crystal  symmetry  method  result
CoSr3NaO6  R-3c  r²SCAN+U  n(Co 3d) per atom summed over filled states 6.7; centre of gravity of the occupied Co 3d states with respect to the top of the valence band -4.56 eV; n(O 2p) per atom summed over filled states 5.1; centre of gravity of the occupied O 2p states with respect to the top of the valence band -1.61 eV
FeMn2Cr  P4/mmm  r²SCAN  n(Cr 3d) per atom summed over filled states 5.0; occupied Cr 3d band center relative to the Fermi level -2.88 eV; n(Mn 3d) per atom summed over filled states 5.7; occupied Mn 3d band center relative to the Fermi level -2.74 eV; n(Fe 3d) per atom summed over filled states 7.0; occupied Fe 3d band center relative to the Fermi level -1.51 eV
AlIr2TaCa  I-4m2  r²SCAN  n(Ta 5d) per atom summed over filled states 3.9; occupied Ta 5d band center relative to the Fermi level -3.11 eV; n(Ir 5d) per atom summed over filled states 8.1; occupied Ir 5d band center relative to the Fermi level -3.33 eV; n(Al 3p) per atom summed over filled states 2.3; occupied Al 3p band center relative to the Fermi level -3.78 eV
Nb4Fe2BaO14  P-1  r²SCAN+U  n(Ba 5p) per atom summed over filled states 5.9; centre of gravity of the occupied Ba 5p states with respect to the top of the valence band -10.78 eV; n(Fe 3d) per atom summed over filled states 5.6; centre of gravity of the occupied Fe 3d states with respect to the top of the valence band -5.48 eV; n(Nb 4d) per atom summed over filled states 2.6; centre of gravity of the occupied Nb 4d states with respect to the top of the valence band -3.28 eV
TiMgBi2O6  P21/c  r²SCAN  n(Bi 6s) per atom summed over filled states 1.8; centre of gravity of the occupied Bi 6s states with respect to the top of the valence band -8.39 eV; n(Bi 6p) per atom summed over filled states 1.3; centre of gravity of the occupied Bi 6p states with respect to the top of the valence band -4.15 eV; n(Ti 3d) per atom summed over filled states 1.9; centre of gravity of the occupied Ti 3d states with respect to the top of the valence band -3.67 eV
CrNi6Zn3  P21/m  r²SCAN  n(Cr 3d) per atom summed over filled states 5.1; occupied Cr 3d band center relative to the Fermi level -2.21 eV; n(Ni 3d) per atom summed over filled states 8.9; occupied Ni 3d band center relative to the Fermi level -1.90 eV; n(Zn 3d) per atom summed over filled states 10; occupied Zn 3d band center relative to the Fermi level -7.46 eV
CoNi2AgF8  Cmmm  r²SCAN+U  n(F 2p) per atom summed over filled states 5.7; centre of gravity of the occupied F 2p states with respect to the top of the valence band -4.21 eV
ULiRb2Cl6  Fm-3m  r²SCAN+U  n(Rb 4p) per atom summed over filled states 6.0; centre of gravity of the occupied Rb 4p states with respect to the top of the valence band -12.06 eV; n(U 6d) per atom summed over filled states 1.8; n(U 5f) per atom summed over filled states 3.3; centre of gravity of the occupied U 5f states with respect to the top of the valence band -0.15 eV; n(Cl 3p) per atom summed over filled states 5.6
BaSnS2O8  P-3  r²SCAN  n(S 3p) per atom summed over filled states 1.2; centre of gravity of the occupied S 3p states with respect to the top of the valence band -6.74 eV; n(O 2p) per atom summed over filled states 4.9; centre of gravity of the occupied O 2p states with respect to the top of the valence band -3.55 eV
Bi2Mg2Ba  Fddd  r²SCAN+rVV10  n(Ba 5p) per atom summed over filled states 6.0; centre of gravity of the occupied Ba 5p states with respect to the top of the valence band -14.13 eV; n(Bi 6s) per atom summed over filled states 1.8; centre of gravity of the occupied Bi 6s states with respect to the top of the valence band -10.46 eV; n(Bi 6p) per atom summed over filled states 4.9; centre of gravity of the occupied Bi 6p states with respect to the top of the valence band -1.86 eV
AuPd9Mn2  P4/mmm  r²SCAN  n(Mn 3d) per atom summed over filled states 5.4; occupied Mn 3d band center relative to the Fermi level -2.86 eV; n(Pd 4d) per atom summed over filled states 9.3; occupied Pd 4d band center relative to the Fermi level -2.55 eV; n(Au 5d) per atom summed over filled states 9.7; occupied Au 5d band center relative to the Fermi level -4.13 eV
SrVAsO6  P-31c  r²SCAN  n(V 3d) per atom summed over filled states 2.8; centre of gravity of the occupied V 3d states with respect to the top of the valence band -3.05 eV; n(As 4s) per atom summed over filled states 0.6; centre of gravity of the occupied As 4s states with respect to the top of the valence band -8.40 eV; n(As 4p) per atom summed over filled states 1.1; centre of gravity of the occupied As 4p states with respect to the top of the valence band -4.91 eV